DFT results

r2SCAN+U run on MgV4O8 (P-1) (remark: the magnetic order is undecided) finished: net magnetic moment μ = 0.0 μB/atom
HSEsol run on Cu2GaBSe4 (I-4) finished: net magnetic moment μ = 0.0 μB/atom